We ran DD-RSH-CAM on barium-site arsenic in rhombohedral barium titanate (remark: this charge state isn't settled) and found that its distance from the As atom to its nearest neighbour, O (charge +3) is 1.72 Å, its displacement of the As atom from the lattice site (charge +3) is 1.53 Å, its distance from the As atom to its nearest neighbour, O (charge +1) is 1.81 Å and its displacement of the As atom from the lattice site (charge +1) is 1.01 Å.
We ran DD-RSH-CAM on lead-site arsenic in PZT 50/50 (Pb2ZrTiO6) [R3m, #160] (site 3a, first coordination shell 9 × O, average site–O distance 2.77 Å) (remark: this charge state isn't settled) and found that its distance from the As atom to its nearest neighbour, O (charge +3) is 1.74 Å, its displacement of the As atom from the lattice site (charge +3) is 1.96 Å, its distance from the As atom to its nearest neighbour, O (charge +1) is 1.79 Å, its displacement of the As atom from the lattice site (charge +1) is 0.63 Å, its distance from the As atom to its nearest neighbour, O (charge 0) is 1.78 Å and its displacement of the As atom from the lattice site (charge 0) is 0.64 Å.
When lithium-site arsenic in LiNbO3-type lithium tantalate is calculated with HSE (remark: this charge state isn't settled), the distance from the As atom to its nearest neighbour, O (charge +4) is 1.81 Å, the displacement of the As atom from the lattice site (charge +4) is 0.27 Å, the distance from the As atom to its nearest neighbour, O (charge +2) is 1.93 Å and the displacement of the As atom from the lattice site (charge +2) is 0.22 Å.
We ran DD-RSH-CAM on the arsenic interstitial in tungsten trioxide (WO3) [P21/c, #14] and found that its distance from the As atom to its nearest neighbour, O (charge +3) is 1.81 Å.
We ran DD-RSH-CAM on oxygen-site arsenic in ceria (CeO2) [Fm-3m, #225] (remark: this charge state isn't settled) and found that its distance from the As atom to its nearest neighbour, O (charge +7) is 1.83 Å, its displacement of the As atom from the lattice site (charge +7) is 0.00 Å, its distance from the As atom to its nearest neighbour, O (charge +5) is 1.74 Å, its displacement of the As atom from the lattice site (charge +5) is 0.34 Å, its distance from the As atom to its nearest neighbour, O (charge +3) is 1.80 Å and its displacement of the As atom from the lattice site (charge +3) is 0.38 Å.
When the arsenic interstitial in rutile tin dioxide [P42/mnm, #136] is calculated with DD-RSH-CAM, the distance from the As atom to its nearest neighbour, O (charge +5) is 1.76 Å and the distance from the As atom to its nearest neighbour, O (charge +3) is 1.72 Å.
We ran HSE on As on O's site in YAG (Y3Al5O12) [Ia-3d] and found that its distance from the As atom to its nearest neighbour, O (charge +5) is 1.79 Å, its displacement of the As atom from the lattice site (charge +5) is 1.25 Å, its distance from the As atom to its nearest neighbour, O (charge +3) is 1.89 Å, its displacement of the As atom from the lattice site (charge +3) is 1.37 Å, its distance from the As atom to its nearest neighbour, O (charge +1) is 1.92 Å and its displacement of the As atom from the lattice site (charge +1) is 0.67 Å.
When As on Nb's site in ferroelectric LiNbO3 [R3c] is calculated with HSE, the distance from the As atom to its nearest neighbour, O (charge -2) is 1.82 Å and the displacement of the As atom from the lattice site (charge -2) is 0.20 Å.
We ran DD-RSH-CAM on dysprosium-site arsenic in C-type dysprosium oxide (site 8a, first coordination shell 6 × O, average site–O distance 2.28 Å) and found that its distance from the As atom to its nearest neighbour, O (charge +2) is 1.87 Å, its displacement of the As atom from the lattice site (charge +2) is 0.00 Å, its distance from the As atom to its nearest neighbour, O (charge 0) is 1.82 Å, its displacement of the As atom from the lattice site (charge 0) is 0.38 Å, its distance from the As atom to its nearest neighbour, O (charge -2) is 2.09 Å and its displacement of the As atom from the lattice site (charge -2) is 0.98 Å.
We ran HSE on the arsenic interstitial in bixbyite scandium oxide and found that its distance from the As atom to its nearest neighbour, O (charge +5) is 1.84 Å, its distance from the As atom to its nearest neighbour, O (charge +3) is 1.77 Å and its distance from the As atom to its nearest neighbour, O (charge +1) is 2.04 Å.
When the arsenic interstitial in rutile titanium dioxide is calculated with r²SCAN, the distance from the As atom to its nearest neighbour, O (charge +5) is 1.75 Å, the distance from the As atom to its nearest neighbour, O (charge +3) is 1.77 Å, the distance from the As atom to its nearest neighbour, O (charge +1) is 1.80 Å and the distance from the As atom to its nearest neighbour, O (charge 0) is 1.81 Å.
We ran HSE on aluminum-site arsenic in magnesium aluminate spinel and found that its distance from the As atom to its nearest neighbour, O (charge +2) is 1.83 Å, its displacement of the As atom from the lattice site (charge +2) is 0.00 Å, its distance from the As atom to its nearest neighbour, O (charge 0) is 2.09 Å, its displacement of the As atom from the lattice site (charge 0) is 0.00 Å, its distance from the As atom to its nearest neighbour, O (charge -2) is 2.14 Å and its displacement of the As atom from the lattice site (charge -2) is 0.01 Å.